DFT results

crystal; space group; system; functional; median heat-carrier speed in the most thermally conductive direction [km s⁻¹]; median lifetime of heat-carrying phonons along the direction of highest thermal conductivity [ps]
BaLa₂Ta₂N₆; I4/mmm; 300 K; DFT (r2SCAN); 2.6; 6.0